Computed values

amorphous In-Ga oxide (In:Ga = 2:1), 48 In atoms, defect-free, quenched sample 4 by r2SCAN meta-GGA (remark: not checked against measurements; a learned potential made the glass) => mean initial-state In 1s binding-energy shift (of the 17 bonded to 5 O, relative to the mean of all) -0.01 eV, mean initial-state In 1s binding-energy shift (of the 27 bonded to 6 O, relative to the mean of all) -0.02 eV, mean initial-state In 1s binding-energy shift (of the 4 bonded to 7 O, relative to the mean of all) 0.15 eV